Computed values

With the study of doping limits (r²SCAN+rVV10, against HSE06's band edges), we obtain for cinnabar-type mercury telluride a p-type dopability limit above the valence band edge of -0.16 eV.
Calculations on NaBaTiTaO6 (F-43m) with HSE06 yield a theoretical smallest direct band-gap energy E_g,dir of 3.37 eV, a volumetric mass density of 6.50 g cm⁻³ and a formation energy with respect to competing phases of 24 meV atom⁻¹.
Calculations on Bi3SbSe6 (Pmc21) with r²SCAN+rVV10 yield a rigidity modulus of 12 GPa and an elastic modulus of 33 GPa.
With r2SCAN, we obtain for the Pd4Sb (110) surface (I4/m) a work function of 4.81 eV.